Simulation summary

Task: estimate the r2SCAN result for rhombohedral Ga6La2Y (R-3m).
Answer: transverse sound velocity vt of the polycrystalline aggregate 3.014 km s⁻¹ and θD from elastic constants 348.7 K